crystal & symmetry & system & method & remark & result \\
\hline
reaction of adsorbed AlH3I with adsorbed ZrI3 to adsorbed ZrHI3 and adsorbed AlH2I on Al-terminated D0₂₃-ZrAl3(110) & - & - & RPBE//rev-vdW-DF2 & - & barrier height from the separately adsorbed reactants 0.36 eV \\
hydroxylated monoclinic ZrO2(-111) with 4.5 bridging OH/nm² & - & reaction O-Zr(C5H5)(NMe2)2* → O-ZrH(C5H5)(NMe2)* + MeN=CH2 (β-hydride elimination; following O-H* + ZrCp(NMe2)3 → O-Zr(C5H5)(NMe2)2* + HNMe2; the grafted Zr is bonded to two O of the surface), 1.33 nm² cell & r²SCAN+rVV10 & not checked against measurements & reaction energy including product desorption 1.84 eV; reaction energy ΔE before by-product desorption, products adsorbed 0.97 eV; energy cost of desorbing the gaseous product from the surface 0.86 eV \\
amorphous In-Zn-O with In:Zn = 1:2 & - & Zn atom (bonded to 5 O; 3.94 Å from the defect) at an O vacancy holding two H (charge 0; as two H on metals; the missing O was bonded to 1 In and 3 Zn; nearest metals Zn at 1.9 Å, Zn at 2.0 Å, In at 2.1 Å, Zn at 2.7 Å and Zn at 2.9 Å) & LAK on r²SCAN geometries & such values missed their lab check; a learned potential made the glass; the sign means little, as η is near 1 & QCC C_Q for Zn-67 8.1 MHz \\
wurtzite Al0.75Sc0.25N doped with O (6.25% of anion sites), charge-compensated by cation vacancies (2.08% of cation sites) & - & (0001) film at +3% biaxial strain, one quasi-random Al35Sc12N45O3 cell, uniform polarization reversal through the layered hexagonal structure & GGA-PBEsol & - & ferroelectric polarization Ps along c, half of the total reversal 2P_s 91.3 μC cm⁻² \\
a single Nb adatom at an A step (with a square microfacet) of Re(0001) & - & - & transition-state theory on r²SCAN+rVV10 & this method missed its lab check on barriers & hop frequency per pathway for crossing the descending step at 25 °C 0.0066 s⁻¹; hop frequency per pathway for crossing the descending step at 100 °C 5.6 s⁻¹; hop frequency per pathway for crossing the descending step at 250 °C 12000 s⁻¹; hop frequency per pathway for crossing the descending step at 400 °C 890000 s⁻¹ \\
low-cristobalite SiO2(101) (single-silanol coverage: 4.9 nm⁻²) & - & band of the bend of OH bonded to Si (mixed with the Si-O stretch of OH bonded to Si; motion of the slab's own bonds; the higher in wavenumber of 2 such; one mode per cell) at the reacting site after the step O-SiMe3* + [AlMe2(OiPr)]2 → O-Al2Me3(OiPr)2* + SiMe4 (earlier: SiMe3(NMe2) binds at O-H and loses NMe2 as HNMe2), 1.6 nm² cell & r²SCAN+rVV10 & such values missed their lab check in r2SCAN+rVV10; the product may have lower forms & harm. freq. 962 1/cm \\
amorphous In-Ga-O with In:Ga = 1:1 & - & O atom (bonded to 1 In and 2 Ga; 2.91 Å from the defect) at an O vacancy holding two H (charge +2; as one H on metal and a hydroxyl; the missing O was bonded to 3 Ga; nearest metals Ga at 1.9 Å, Ga at 2.0 Å, Ga at 2.4 Å, In at 3.3 Å and Ga at 3.3 Å) & r²SCAN & not checked against measurements; a learned potential made the glass; without the cell's charged background, about 0.2 eV higher per unit of positive charge; with the core hole its sign may differ & O 1s binding energy shift in the initial-state approximation, relative to the O mean in the pristine film 0.42 eV; initial-state chemical shift of the O 1s XPS binding energy from the same atom's defect-free value 0.32 eV \\
amorphous In-Ga-Zn oxide (In:Ga:Zn = 1:2:1) & - & O atom (bonded to 2 In and 1 Ga; 3.72 Å from the defect) at an O vacancy holding two H (charge +2; as one H on metal and a hydroxyl; the missing O was bonded to 2 In, 1 Ga and 1 Zn; nearest metals Zn at 2.0 Å, In at 2.2 Å, In at 2.3 Å, Ga at 2.5 Å and In at 3.4 Å) & r²SCAN & such values missed their lab check; a learned potential made the glass & ¹⁷O NMR quadrupolar coupling parameter C_Q 5.35 MHz; EFG tensor asymmetry 0.43 \\
hafnium zirconate & No. 7 & substitutional Al impurity at the Zr site neighboring a substitutional Sc impurity at the Hf site, polar orthorhombic phase, Hf and Zr in alternate (001) planes, charge -1, spin 1/2, about C1 symmetry, nucleus: Zr with 7 O at 2.03 to 2.31 Å, 4.72 Å from the atom with the most spin & r²SCAN on HSE06 geometries & this charge is never the stable one; the isotropic part is numerically unsure by about 3 MHz; the isotropic part lacks core polarization; in a test radical the isotropic part was over 25% off the all-electron value & isotropic ⁹¹Zr HFCC -2.94 MHz \\
the reaction Rh(EtCp)(cod)* + O* → Rh(cod)* + cyclo[C(CH2CH3)CH(O)CHCHCH]* on Rh(100) & - & cod: 1,5-cyclooctadiene & r²SCAN+rVV10//rev-vdW-DF2 & the same calculation in rev-vdW-DF2 missed its lab check; an adsorbed state has a lower form, perhaps behind a barrier; only an estimate, as no saddle converged & barrier height from the separately adsorbed reactants 0.71 eV \\
aluminium antimonide & - & substitutional Pd impurity at the Al site & DD-RSH-CAM & a charge may not be stable & lowest stable charge state -3 e \\
PtAl2 & Fm-3m & interstitial Cl, most stable site, Cl takes a site of Pt and pushes that atom out, Cl next to 8 Al, host Pt displaced off the lattice sites, Cl taken from Cl2 gas & r²SCAN+rVV10 on rescaled r²SCAN geometries & not checked against measurements; the lowest interstitial has a host atom off its site, which may take a high barrier to reach; in the undisturbed crystal it would dissolve less, bind to vacancies much more strongly and perhaps move faster & solution energy E_sol excluding zero-point energy 0.23 eV; solution energy E_sol with r²SCAN ZPE 0.24 eV \\
clean RuO2(110) surface & - & ordered monolayer of the alcohol C12H26O (R-OH → RO* + H*, R = dodecyl, H* on a surface anion), 2.55 molecules per nm², 1 per cell & optB88-vdW on rev-vdW-DF2 geometries & not checked against measurements; r2SCAN+rVV10's magnetism here may be an artefact; noisy by about 0.05 eV & Φ_bare 5.75 eV \\
Mn at the Σ3 (112)[1-10] symmetric tilt grain boundary in fcc Ir & - & 1.38 solute atoms per nm² & RPBE & the same calculation in r2SCAN missed its lab check & strongest-binding-site segregation energy, relative to the most stable site in bulk Ir (negative if bound) -0.04 eV \\
O-vacancy defect near the interface between SiO2 and Si(001) & - & 1.1 Å into the amorphous SiO2 from interface 1 & HISS & one site in one model; shallow levels aren't counted & stable charge q for EV ≤ EF ≤ EC of Si 0.00 e \\
gaseous Sn(Me-amd)2 & - & name: bis(N,N'-dimethylacetamidinato)tin & r²SCAN-D4//ωB97X-D3(BJ) & not checked against measurements; the ion is at best metastable & anion VDE (rearranged anion structure) 1.65 eV \\